Calculated properties

Li8Sm7Ge10 (space group Cmmm) was studied in r²SCAN, where its permittivity at 633 nm (ε1) equals 8.7 and its permittivity at 633 nm (ε2) equals 17. CaMg8Zn4 intermetallic (space group I4/mmm, No. 139) was studied in r²SCAN, where its permittivity at 633 nm (ε1) equals -25 and its permittivity at 633 nm (ε2) equals 21.